First-principles data

compound; symmetry; functional; result
Y3Ni2Sn2; Immm; r²SCAN; "electrons per atom (filled shells, Y 4d) 2.0; band centre from the Fermi level (filled shells, Y 4d) -1.94 eV; electrons per atom (filled shells, Ni 3d) 8.8; band centre from the Fermi level (filled shells, Ni 3d) -1.93 eV; electrons per atom (filled shells, Sn 5s) 1.3; band centre from the Fermi level (filled shells, Sn 5s) -7.70 eV"
Mg3Si4O10(O2); Cc, No. 9; r²SCAN+rVV10; "electrons per atom (filled shells, Si 3p) 0.9; band centre from the valence band top (filled shells, Si 3p) -5.09 eV; electrons per atom (filled shells, O 2p) 5.2; band centre from the valence band top (filled shells, O 2p) -3.16 eV"
Tl2Hg(SeO3)2; R-3m, No. 166; r²SCAN; "electrons per atom (filled shells, Tl 6s) 1.8; band centre from the valence band top (filled shells, Tl 6s) -2.96 eV; electrons per atom (filled shells, Tl 6p) 0.6; band centre from the valence band top (filled shells, Tl 6p) -3.31 eV; electrons per atom (filled shells, Hg 5d) 9.9; band centre from the valence band top (filled shells, Hg 5d) -4.96 eV"
Tl3SrNi2F9; P-3m1; r²SCAN+U; "electrons per atom (filled shells, F 2p) 5.7; band centre from the valence band top (filled shells, F 2p) -2.77 eV"
MnNiPdGa; F-43m, No. 216; r²SCAN; "electrons per atom (filled shells, Mn 3d) 5.5; band centre from the Fermi level (filled shells, Mn 3d) -3.11 eV; electrons per atom (filled shells, Ni 3d) 8.9; band centre from the Fermi level (filled shells, Ni 3d) -1.97 eV; electrons per atom (filled shells, Pd 4d) 9.3; band centre from the Fermi level (filled shells, Pd 4d) -3.98 eV"
KCdInBr6; P-31c, No. 163; r²SCAN+rVV10; "electrons per atom (filled shells, In 5p) 1.5; electrons per atom (filled shells, Br 4p) 5.5; band centre from the valence band top (filled shells, Br 4p) -1.13 eV"
HfFeCo2B; P4/mmm, No. 123; r²SCAN; "electrons per atom (filled shells, B 2p) 2.8; band centre from the Fermi level (filled shells, B 2p) -4.94 eV"
C14H7F4NO; P-1, No. 2; r²SCAN+rVV10; "electrons per atom (filled shells, N 2p) 3.5; band centre from the valence band top (filled shells, N 2p) -3.67 eV; electrons per atom (filled shells, F 2p) 5.2; band centre from the valence band top (filled shells, F 2p) -6.84 eV"
FeAsP; P21/c, No. 14; r²SCAN; "electrons per atom (filled shells, Fe 3d) 7.0; band centre from the valence band top (filled shells, Fe 3d) -1.51 eV; electrons per atom (filled shells, As 4s) 1.7; band centre from the valence band top (filled shells, As 4s) -10.82 eV; electrons per atom (filled shells, As 4p) 3.4; band centre from the valence band top (filled shells, As 4p) -3.61 eV"
TiNbGe; P-62m; r²SCAN; "electrons per atom (filled shells, Ti 3d) 2.9; band centre from the Fermi level (filled shells, Ti 3d) -2.07 eV; electrons per atom (filled shells, Nb 4d) 4.4; band centre from the Fermi level (filled shells, Nb 4d) -2.30 eV; electrons per atom (filled shells, Ge 4s) 1.3; band centre from the Fermi level (filled shells, Ge 4s) -9.69 eV"
C16H16BFeP; P-1, No. 2; r²SCAN+rVV10; "electrons per atom (filled shells, P 3p) 2.6; band centre from the valence band top (filled shells, P 3p) -6.00 eV; electrons per atom (filled shells, H 1s) 0.7; band centre from the valence band top (filled shells, H 1s) -6.06 eV"
Ti5MnIr6; P2/m, No. 10; r²SCAN; "electrons per atom (filled shells, Ti 3d) 2.8; band centre from the Fermi level (filled shells, Ti 3d) -3.02 eV; electrons per atom (filled shells, Mn 3d) 5.5; band centre from the Fermi level (filled shells, Mn 3d) -3.26 eV; electrons per atom (filled shells, Ir 5d) 8.0; band centre from the Fermi level (filled shells, Ir 5d) -3.62 eV"
NaFeF3 (sodium iron trifluoride); Cmcm, No. 63; r²SCAN+U; "electrons per atom (filled shells, Fe 3d) 6.1; band centre from the valence band top (filled shells, Fe 3d) -3.42 eV; electrons per atom (filled shells, F 2p) 5.8; band centre from the valence band top (filled shells, F 2p) -5.16 eV"
C15H15N3O5; P-1; r²SCAN+rVV10; "electrons per atom (filled shells, N 2p) 3.7; band centre from the valence band top (filled shells, N 2p) -4.55 eV"
Tb2HfS5; Pnma, No. 62; r²SCAN; "electrons per atom (filled shells, Tb 5d) 1.8; electrons per atom (filled shells, Hf 5d) 2.6; electrons per atom (filled shells, S 3p) 4.7; band centre from the valence band top (filled shells, S 3p) -2.59 eV"
CrMnIr6; P-6m2; r²SCAN; "electrons per atom (filled shells, Cr 3d) 5.0; band centre from the Fermi level (filled shells, Cr 3d) -2.52 eV; electrons per atom (filled shells, Mn 3d) 5.6; band centre from the Fermi level (filled shells, Mn 3d) -2.81 eV; electrons per atom (filled shells, Ir 5d) 7.9; band centre from the Fermi level (filled shells, Ir 5d) -3.82 eV"